Calculated properties

At the DFT-r2SCAN level, the (110) surface of Ba2PtHfO6 (space group Fm-3m) (ending in half a plane of O over Ba2PtHfO2, from the bulk band edges) shows a valence band maximum below the vacuum level of 5.8 eV.

According to DFT-r2SCAN, the Mg$_{5}$In$_{2}$ (010) surface (space group Ibam) (outermost layer a half layer of Mg, subsurface Mg and In) has a WF of 3.7 eV.

According to DFT-HSE06, Ta on Hf's site next to interstitial H in HfO2 (space group Pca21) (remark: some electrons of Ta_Hf–H_i(-5) may be the host's own) has a μ$_{spin}$(q = -5) of 1 μ_B.

According to r2SCAN+rVV10 with HSE06 band edges, an arsenic substitutional on selenium in Te$_{2}$Se (space group P6$_{3}$mc) (in the growth that favours it most) has a formation energy with the Fermi level at midgap of 0.97 eV.

At the r2SCAN+rVV10 level, the Ba$_{3}$ScTe$_{5}$ (0001) surface (space group P6$_{3}$/mcm) (outermost layer Ba$_{3}$Te$_{3}$, subsurface ScTe$_{2}$ and, on the other side, outermost layer ScTe$_{2}$, subsurface Ba$_{3}$Te$_{3}$) shows a mean surface excess energy per unit area of 0.66 J/m² and a mean tensile surface stress averaged over in-plane directions of 0.0 N/m.

According to DFT-r2SCAN, the delafossite copper indium oxide (01$\bar{1}$5) surface (outermost layer a half layer of InO$_{2}$, subsurface Cu, from the bulk band edges) has an EA of 4.8 eV.

According to DFT-r2SCAN, the ZrAl$_{8}$C$_{7}$ (10$\bar{1}$4) surface (space group R$\bar{3}$m) (outermost layer a half layer of Al, subsurface C) has a surface energy γ of 1.7 J/m².

According to r2SCAN+rVV10, the tetragonal CsAuI$_{3}$ perovskite (101) surface (outermost layer a half layer of Cs, subsurface 2 I, from the bulk band edges) has an EA of 5.3 eV.